Simulation summary

HSE06 predicts that CsK3SeS (R-3m, rhombohedral) has a calculated band gap of 2.89 eV. HSE06 gives TlZn8Co15S32 (R-3m, rhombohedral) a calculated band gap of 1.61 eV. r2SCAN+rVV10 predicts that Sr2CaO3 (Fddd) has a calculated band gap of 3.82 eV. HSE06 gives Sr15LaBiCr15O64 (P-4, tetragonal) a calculated band gap of 3.27 eV. r2SCANh gives Cu16Mg8GeSi8Se23S8 (Cm) a calculated band gap of 1.14 eV. HSE06 gives Zn5SnS6 (C2/m, monoclinic) a calculated band gap of 2.33 eV. As measured, ZnIn2Se4 (phase not stated) has a band gap of 1.82 eV (single crystal, photoelectric measurements). G0W0 with spin-orbit coupling predicts that zinc indium selenide (Fd-3m, cubic) has a calculated band gap of 1.16 eV. HSE06 gives NaSi6N4 (Cc, monoclinic) a calculated band gap of 1.61 eV.